DFT results

TaWSe (P4/nmm) / optB86b-vdW / net spin moment 0.00 Bohr magnetons per atom
Ba3Dy2Zn2As2O5 (P42/mnm) / r2SCAN+rVV10 (remark: 4f moments left out) / net spin moment 0.00 Bohr magnetons per atom
Ag₂CuAsSe₂S₂ (Pmn2₁, #31) / r2SCAN+rVV10 / net spin moment 0.00 Bohr magnetons per atom
inverse perovskite Sc₃AlN / r2SCAN meta-GGA / net spin moment 0.00 Bohr magnetons per atom
Ti4B2N3 (P-3m1) / r2SCAN meta-GGA / net spin moment 0.00 Bohr magnetons per atom
Sb₄SeS₆ (P2, #3) / r2SCAN+rVV10 / net spin moment 0.00 Bohr magnetons per atom
LiAlW₂O₈ (Cm, #8) / r2SCAN+U / net spin moment 0.00 Bohr magnetons per atom
KNaSn₂Sb₂ (P3m1, #156) / r2SCAN+rVV10 / net spin moment 0.00 Bohr magnetons per atom
MgRhBi (Ima2, #46) / r2SCAN+rVV10 / net spin moment 0.00 Bohr magnetons per atom
PtTiO₄ (Cmmm, #65) / r2SCAN meta-GGA / net spin moment 0.00 Bohr magnetons per atom
Cu₃Mn₃S₈ (R3̄m, #166) / r2SCAN meta-GGA / net spin moment 0.58 Bohr magnetons per atom
YMgTe₂ (P3̄m1, #164) / vdW-DF-cx / net spin moment 0.00 Bohr magnetons per atom
LuAu₃Ga₂O₆ (P6₃/mcm, #193) / r2SCAN meta-GGA / net spin moment 0.00 Bohr magnetons per atom
Tl₂Ti₂O₇ (P2₁2₁2₁, #19) / r2SCAN meta-GGA / net spin moment 0.00 Bohr magnetons per atom
BeWN2 (P63mc) / r2SCAN+rVV10 / net spin moment 0.00 Bohr magnetons per atom
LuAgV2Te4 (P21/m) / r2SCAN meta-GGA / net spin moment 0.00 Bohr magnetons per atom
NF₃ (I4̄3d, #220) / r2SCAN+rVV10 / net spin moment 0.00 Bohr magnetons per atom
Y₁₅Bi₄Mg₅AsSe₁₅ (Pmm2, #25) / r2SCAN+rVV10 / net spin moment 0.00 Bohr magnetons per atom
BaCaMgWN₄ (Pca2₁, #29) / r2SCAN meta-GGA / net spin moment 0.00 Bohr magnetons per atom
V₂O₅ (P4/nmm, #129) / r2SCAN meta-GGA / net spin moment 0.00 Bohr magnetons per atom
VWReS₆ (P6₃/m, #176) / r2SCAN+rVV10 / net spin moment 0.00 Bohr magnetons per atom
Y₆Zr₃W₃N₁₆ (Pm, #6) / r2SCAN meta-GGA / net spin moment 0.00 Bohr magnetons per atom
CHB (P4/nmm, #129) / r2SCAN+rVV10 / net spin moment 0.00 Bohr magnetons per atom
Ag2AlBO4 (I-4) / B3LYP / net spin moment 0.00 Bohr magnetons per atom